DFT results

Compound, Symmetry, Method, Result
C₁₆H₁₈, P2₁/c, r2SCAN+rVV10, effective mass of electrons at an angle of 16° to the crystallographic a axis 1.1 mₑ; electron effective mass me* at 16° from the (001) normal 1.9 mₑ; me* along b 2.4 mₑ
Ca2MnBr6, P-31m, r2SCAN+U+rVV10, ab-plane effective electron mass 1.6 mₑ
B₄BiCr₃O₁₂, R32, r2SCAN+U, ab-plane effective electron mass 3.2 mₑ; electron mass parallel to the c-axis 4.2 mₑ
CsKLi2Te2, P4mm, r2SCAN+rVV10, ab-plane effective electron mass 0.32 mₑ; electron mass parallel to the c-axis 0.27 mₑ
Eu3WO6(BO3), P63, r2SCAN meta-GGA, electron mass parallel to the c-axis 17 mₑ
Al₄BaO₁₂Sb₂, I4/m, r2SCAN meta-GGA, ab-plane effective electron mass 0.50 mₑ; electron mass parallel to the c-axis 0.43 mₑ
CoF₅Mg, C2/c, r2SCAN+U, effective mass of electrons at an angle of 13° to the crystallographic a axis 49 mₑ
C18H20CuN6O8, P-1, r2SCAN+rVV10, conduction-band effective mass along the [11̄0] axis 6.2 mₑ